## the reaction SiH2Br2* → SiHBr2* + H* on Si/Ti-terminated C54-TiSi2(131) (axes a < b < c)
harmonic transition-state theory on rev-vdW-DF2 results
remark: this method missed its lab check on barriers; the barrier may be too low, as DFT didn't follow the whole path; it probably has a faster way to split
log10 of the backward rate constant in site⁻¹ s⁻¹ at 300 °C and unit coverages: 5.9
log₁₀ of the surface reaction probability per collision from the gas phase at 300 °C: 0.0

## reaction Cu(Me-amd)* → Cu* + Me-amd* on Al-terminated θ-CuAl2(001), Me-amd: N,N'-dimethylacetamidinate
harmonic transition-state theory on r2SCAN+rVV10//rev-vdW-DF2 results
remark: the same calculation in rev-vdW-DF2 missed its lab check on barriers; the surface itself rearranges; no saddle, as the path falls straight to the products
log10 of the backward rate constant in site⁻¹ s⁻¹ at 300 °C and unit coverages: 5.0